Calculated properties

[one-shot HSE06 on r2SCAN+rVV10 orbitals and geometries] polar o-phase (Pca21) Hf₀.₅Zr₀.₅O₂ (001) film with 6 layers of metal ions and vacuum on both sides, c is the polar axis, cation planes alternate between Hf and Zr, top and bottom surfaces each gain 3 H₂O per cell (26 Å²), face names follow the as-cut polarization (remark: not checked against measurements; the film left that phase as it relaxed, and what it became depends on the search): slab energy in excess of the bulk crystal and free H₂O at 0 K, divided by the total area of both surfaces = -0.147 J/m², E_rel w.r.t. monoclinic P21/c bulk and H₂O(g) at 0 K = 26.3 meV per cation